Simulation summary

compound; symmetry; theory; density of electronic states g(E) within roughly 0.2 eV on either side of the Fermi level [states/eV per atom]; average electron speed at the Fermi level [10⁵ m/s]
intermetallic Mo2PtNi; Pmmm, orthorhombic; BEEF-vdW; 0.876; 3.492